Simulation summary

otherwise H-covered Si(001)-2×1, reaction Br* + H* → HBr(g) (recombinative desorption) at facing atoms of two dimer rows (Si-Br and Si-H), 2.36 nm² cell by r2SCAN+rVV10 => change in zero-point energy on reaction to the separated products -0.08 eV
hydrogen interstitial defect in amorphous In-Ga-Mg oxide of metal composition In:Ga:Mg = 1:1:1 by DFT-r2SCAN (remark: a learned potential made the glass; not checked against measurements; the RPA puts such levels lower in energy) => σ[ε(+1/-1)] across samples (lowest-energy site for each q, only the hydride for q = -1) 0.12 eV, std. dev. over samples of the +1/-1 transition energy level, most stable site for each charge 0.20 eV
gas-phase dissociation SeMe(OSiMe3)⁻ → SeMe⁻ + OSiMe3 by ωB97M-V//ωB97X-D3(BJ) (remark: not checked against measurements) => fragmentation energy at 0 K 1.83 eV
bare Co(0001), reaction TiCl4 → TiCl3* + Cl* (dissociative adsorption), 0.84 nm² cell by rev-vdW-DF2//r2SCAN+rVV10 (remark: r2SCAN+rVV10 missed its lab check on barriers) => activation energy with respect to the adsorbed reactant 0.23 eV, apparent activation energy (TS relative to the separated reactants) -2.12 eV, activation energy of the reverse reaction 0.16 eV
β-Si$_{3}$N$_{4}$(0001) with surface group densities of 6.0 nm⁻² for NH$_{2}$ and 6.0 nm⁻² for NH, etch step (*N)2(*NH)SiH + HF(g) + H2O(g) → (*N)2SiHF···*NH2 + H2O(g) (HF adding across the Si-N back bond (to *NH), with H2O as the proton's relay), lateral cell size: 1.50 nm² by transition-state theory on r2SCAN+rVV10 (remark: this method missed its lab check on barriers; the products lie above the transition state) => log10 of the forward rate constant (s⁻¹) at 25 °C, starting from the adsorbed reactant -4.3, log10 of the forward rate constant (s⁻¹) at 250 °C, starting from the adsorbed reactant 2.8, log10 of the forward rate constant (s⁻¹) at 600 °C, starting from the adsorbed reactant 6.6
CH$_{2}$CCHNH* → CH$_{2}$CCHN* + H* on Al/Cu-terminated θ-CuAl$_{2}$(101) by rev-vdW-DF2 (remark: not checked against measurements; the surface itself rearranges) => ΔE$_{rxn}$ (species adsorbed separately) 0.31 eV
AlN, Zr$_\text{Al}$–N$_\text{i}$ center, charge -2, Cs symmetry, local vibrational mode: the 3rd highest of 3, mostly of atoms other than the defect's N by HSE06 at r2SCAN's lattice => harmonic vibrational frequency (72-site supercell, single k-point) 1017 cm⁻¹
the first intermediate in the aqueous cleavage of the Si-O bond of Si(OH)3-OSi(OSiH3)3 (a cluster model of SiO2) by HF2⁻, 3 further explicit waters, etchant at 1 mol/L, associative path; at this point: adduct by B3LYP-D4/C-PCM => Si–O(leaving group) distance 1.757 angstrom, new-bond length d(Si–F) 1.750 angstrom, angle between the newly formed bond and the leaving-group bond 180 degrees
the reaction SiFN(CH3)2* → SiN(CH3)2* + F* on Co/Si-terminated CoSi2(110) by r2SCAN+rVV10//rev-vdW-DF2 (remark: not checked against measurements; the surface itself rearranges) => ΔE$_{rxn}$ (species adsorbed separately) -0.23 eV
HfZrO4 (Pc), Sc on Hf's site next to interstitial H, polar orthorhombic phase, Hf and Zr in alternate (001) planes, charge +1, spin 1/2, about C1 symmetry, nucleus: Sc with 7 O at 2.05 to 2.32 Å and 1 H at 2.28 Å, part of the defect, 2.15 Å from the atom with the most spin by DFT-HSE06 (remark: transition-metal guests' couplings missed their lab check) => ⁴⁵Sc isotropic hfc constant -15.3 MHz, axial anisotropic part b of the scandium-45 hyperfine tensor (A∥ = a + 2b) -0.31 MHz
V$_{2}$AlC (P6$_{3}$/mmc, no. 194), diffusion of interstitial Os by DFT-r2SCAN => m_Os at the TS 0 Bohr magnetons, transition-state relaxation volume 19.6 Å³, shortest Os-Al interatomic distance at the saddle point 2.21 angstrom, shortest Os-V interatomic distance at the saddle point 2.56 angstrom
H-abstraction step of adsorbed Mo((CH$_{3}$)$_{3}$CN)2(N(CH$_{3}$)$_{2}$)2 on Mo(110) at an Al areal density of 14.3 nm⁻², yielding Mo((CH$_{3}$)$_{3}$CN)2(CH$_{3}$NCH$_{2}$)(N(CH$_{3}$)$_{2}$)* and H*, periodic surface cell of 1.75 square nanometres by optB88-vdW//rev-vdW-DF2 (remark: the same calculation in rev-vdW-DF2 missed its lab check on clean surfaces' barriers) => E$_{a}$ from the adsorbed reactant 1.21 eV, saddle-point energy with respect to the gaseous reactant -1.00 eV, change in apparent activation energy relative to the clean surface, both measured from the gas phase 3.19 eV
dimerized Ge(100)-(2×1) with one terminal Ge-Br bond per dimer atom, etch step (*Ge)GeBr3 + HCl(g) → *GeH + GeBr3Cl(g) (HCl breaking the last Ge-Ge back bond; once the site has reacted with 2 Br2), lateral cell size: 1.28 nm² by r2SCAN+rVV10 (remark: includes the strain of a crowded layer) => change in zero-point energy upon adsorption, before reaction 0.03 eV
the reaction CH3CH2I* → C2H5* + I* on Ir(111) precovered with 2.9 CH2CHCH2 per nm², 1.03 nm² cell by harmonic transition-state theory on RPBE//rev-vdW-DF2 (remark: the program warned about an electronic state; the layer rearranges into a higher form than its reference, and a lower one may exist) => log10 of the reverse rate constant in s⁻¹ at 300 °C, per site at unit coverages 1.1
pristine (111) facet of Ag, ordered monolayer of the thiol C12H23F3S (R-SH → RS* + ½ H2, R = 12,12,12-trifluorododecyl), 3.97 molecules/nm², 2 per cell by optB88-vdW on rev-vdW-DF2 geometries (remark: not checked against measurements; noisy by about 0.05 eV) => substrate workfunction (WF) before SAM deposition 4.81 eV
hydroxylated α-Al2O3(0001), with 15.3 bridging OH per nm², reaction O-H* + Si(NMe2)4 → O-Si(NMe2)3* + HNMe2 (first ligand exchange), 1.37 nm² cell by RPBE//r2SCAN+rVV10 (remark: not checked against measurements) => reactant E$_{ad}$ (negative for exothermic adsorption) 0.64 eV, reaction energy after byproduct desorption, relative to the separated reactants 1.09 eV, overall reaction energy at the most favourable site found (isolated reactants → isolated products) 0.97 eV, ΔE$_{rxn}$ from separated reactants to products still adsorbed on the surface 1.35 eV, ΔE$_{des}$ (gaseous product) -0.27 eV
amorphous oxide of In and Ga in the atomic ratio 2:1, O atom (bonded to 3 In and 1 Ga; 3.07 Å from the defect) at an O vacancy (charge 0; the missing O was bonded to 2 In and 1 Ga; nearest metals Ga at 1.6 Å, In at 1.9 Å, In at 2.6 Å, Ga at 3.1 Å and In at 3.6 Å) by LAK on r2SCAN geometries (remark: such values missed their lab check; a learned potential made the glass) => ¹⁷O quadrupole coupling C_Q (eQV_zz/h) 4.09 MHz
a-SiO$_{2}$ with free OH at 1.4 per nm², reaction Si* + 4 CH3OH(g) → Si vacancy holding 4 H + Si(OCH3)4(g) at a top Si atom (originally bonded to 4 O), in-plane supercell area: 1.45 nm2 by rev-vdW-DF2//r2SCAN+rVV10 (remark: r2SCAN+rVV10 missed its lab check on which materials etch; a state may be metastable; another Si also takes a fifth neighbour, which the equation doesn't show; one patch of a glass that a learned potential made; the site is in a strained three-membered ring; the surface is metastable, as it has a lower form) => ΔE$_{rxn}$ per atom removed (overall reaction) -2.36 eV
bare InP(110), etch step *In + *PH2 + HBr(g) → *In-Br + PH3(g) (HBr turning PH2 into PH3; once the site has reacted with 2 HBr), 1.47 nm² cell by ωB97M-V//r2SCAN+rVV10 (remark: not checked against measurements; a lower path may exist; the reference surface relaxed to a lower form) => reaction barrier with respect to the adsorbed reactant 0.16 eV, energy of the transition state relative to the isolated reactants -0.21 eV, reverse reaction barrier with the products still adsorbed 1.73 eV
reaction Ni(CH2CHCH2)(Cp)* → Ni(CH2CHCH)(Cp)* + H* on Si-terminated NiSi2(111) precovered with 5.2 CH3 per nm², periodic surface cell of 1.15 square nanometres by rev-vdW-DF2 => C–H distance in the transition state, breaking bond 1.52 angstrom, magnitude of the imaginary vibrational wavenumber at the saddle point, slab kept rigid 691 cm⁻¹, net Bader charge on the adsorbate in the activated complex -0.92 e, ZPE correction to the forward barrier -0.21 eV
amorphous oxide of In and Zn in the atomic ratio 1:1, Zn atom (neighbours O at 1.95, 2.02 and 2.02 Å; H at 1.60 Å; nearest metal Zn at 2.77 Å; 1.6 Å from the defect) at an O vacancy holding one H (charge +1; as H on metal; the missing O was bonded to 1 In and 2 Zn; nearest metals Zn at 1.8 Å, Zn at 1.9 Å, In at 2.4 Å, In at 3.4 Å and Zn at 3.5 Å) by r2SCAN ΔSCF (remark: not checked against measurements; a learned potential made the glass; without the cell's charged background, about 0.2 eV higher per unit of positive charge) => ΔE$_{B}$(Zn 2p) with respect to the pristine-film Zn average 0.44 eV
amorphous In-Ga-Zn oxide (In:Ga:Zn = 2:3:1), In atom (bonded to 6 O; 3.47 Å from the defect) at interstitial H (charge -1; as H on metal; nearest metals Ga at 1.6 Å, In at 2.0 Å, Zn at 3.0 Å, Ga at 3.1 Å and In at 3.5 Å) by DFT-r2SCAN (remark: not checked against measurements; a learned potential made the glass; usually not the lowest form at this charge; includes a lasting rearrangement of the glass; without the cell's charged background, about 0.2 eV higher per unit of positive charge; with the core hole its sign may differ) => In 1s BE shift (initial state only) vs. mean In BE of the defect-free film 0.10 eV, change in the atom's initial-state In 1s binding energy on introducing the defect -0.04 eV
amorphous InGaZnO$_{4}$ capped with amorphous SiO$_{2}$, O vacancy with 2 N in place of 2 O beside it (charge 0; 1.0 Å into the amorphous InGaZnO4 from the interface; nearest its centre are In at 2.1 Å, In at 2.5 Å and N at 2.5 Å) in a stack by PBEsol on HSE06 geometries (remark: atoms' shifts narrowly missed their lab check; one small model of the interface; includes a wider rearrangement of the stack) => defect-induced initial-state O 1s core-level shift for one atom 4.9 Å from the defect center -0.56 eV, defect-induced initial-state O 1s core-level shift for one atom 5.2 Å from the defect center -0.10 eV
aqueous Si–N bond breaking in SiF$_{3}$–N(SiH$_{3}$)$_{2}$ (model cluster for silicon nitride) by HOAc, 3 added explicit waters, c(etchant) = 1 mol/L, along the associative path by PBE0-D3(BJ)/SMD//B3LYP-D4 (remark: this method missed its lab check; another of the molecules may react from a side branch more easily; ωB97M-V's Si-N barriers are far below those from measured etch rates) => ΔG‡ at 25 °C (maximum rise in G from the reactants or any prior minimum) 44.0 kJ mol⁻¹, log10 k (Eyring, per bond, k in s⁻¹, 25 °C, 1 M etchant) 5.1